We ran HSE06 on lithium niobate-type zinc metagermanate (at 4.5 GPa) and found that its volume is 9.3 Å³/atom.

When ZrSi₃C₂Ge₂ [Cm] (at 1.5 GPa) is calculated with LDA, the density of states within about 0.2 eV of the Fermi level is 0.138 states/eV per atom.